First-principles data

SrMg2Zn2 (I4/mmm), (100) surface, 8.8 Å film by DFT-HSE06 → electronic density of states near the Fermi level (within about 0.2 eV) 0.628 states/eV per atom
ordered Zr0.8Ti0.2C (I4/mmm), (110)-oriented surface, 6.9 Å thick film by DFT-PBEsol → electronic density of states near the Fermi level (within about 0.2 eV) 0.206 states/eV per atom